Computed values

r2SCAN+rVV10 gives KCu₄As₂ (potassium copper arsenide) [R3̄m, no. 166] a net magnetic moment of 0.00 μB per atom.
r2SCAN+U predicts that CuHgMn₂O₆ (copper mercury manganese oxide) [P1̄, no. 2] (remark: the magnetic order is undecided) has a net magnetic moment of 0.50 μB per atom.
HSE06 hybrid DFT predicts that gallium orthoniobate (GaNbO₄) [C2/m, no. 12] has a net magnetic moment of 0.00 μB per atom.
r2SCAN meta-GGA gives Sn₂O(PO₄)₂ [C2/m, no. 12] a net magnetic moment of 0.00 μB per atom.
r2SCAN meta-GGA predicts that Rb₂Sc₂In₂O₇ (rubidium scandium indium oxide) [P3̄1m, no. 162] has a net magnetic moment of 0.00 μB per atom.
r2SCAN+rVV10 predicts that Ga₃AlSb₄ (gallium aluminum antimonide) [P4̄3m, no. 215] has a net magnetic moment of 0.00 μB per atom.
r2SCAN meta-GGA predicts that Hf₃SnC (hafnium tin carbide) [Cmcm, no. 63] has a net magnetic moment of 0.00 μB per atom.
r2SCAN meta-GGA gives GaAlSe3 [Cc] a net magnetic moment of 0.00 μB per atom.
r2SCAN+rVV10 gives NaNd₅Se₈ (sodium neodymium selenide) [I4̄, no. 82] (remark: 4f moments left out) a net magnetic moment of 0.00 μB per atom.
rev-vdW-DF2 predicts that As₂Te₂Se [R3̄m, no. 166] has a net magnetic moment of 0.00 μB per atom.
optB86b-vdW predicts that Zn₅Se₄S [I4̄, no. 82] has a net magnetic moment of 0.00 μB per atom.
r2SCAN meta-GGA predicts that LaS2 [Pnma] has a net magnetic moment of 0.00 μB per atom.
r2SCAN+rVV10 predicts that In3Te2Se2 [R-3m] has a net magnetic moment of 0.00 μB per atom.
r2SCAN+rVV10 predicts that KSc₅Se₈ (potassium scandium selenide) [C2/m, no. 12] has a net magnetic moment of 0.00 μB per atom.
r2SCAN+rVV10 gives barium zinc oxysulfide (BaZnOS) [Cmcm, no. 63] a net magnetic moment of 0.00 μB per atom.
HSE06+D3 predicts that Cu₂InGaTe₄ (copper indium gallium telluride) [I4̄, no. 82] has a net magnetic moment of 0.00 μB per atom.
r2SCAN meta-GGA predicts that SmMn2O5 [Pbam] (remark: 4f moments left out) has a net magnetic moment of 0.00 μB per atom.
optB86b-vdW gives ScInS₃ (scandium indium sulfide) [Cmc2₁, no. 36] a net magnetic moment of 0.00 μB per atom.
HSE06 hybrid DFT gives delafossite LuAgO₂ a net magnetic moment of 0.00 μB per atom.
r2SCAN meta-GGA predicts that HfMoC2 [P63/mmc] has a net magnetic moment of 0.00 μB per atom.
r2SCAN+rVV10 predicts that Hg₃HfS₂Cl₆ [P2₁/c, no. 14] has a net magnetic moment of 0.00 μB per atom.
r2SCAN+U gives CuNi₂SeO₆ [P1, no. 1] a net magnetic moment of 0.00 μB per atom.
r2SCAN+rVV10 gives Sc3N2S [P-3m1] a net magnetic moment of 0.00 μB per atom.
r2SCANh predicts that Sr₃Ga₂As₄ (strontium gallium arsenide) [C2/c, no. 15] has a net magnetic moment of 0.00 μB per atom.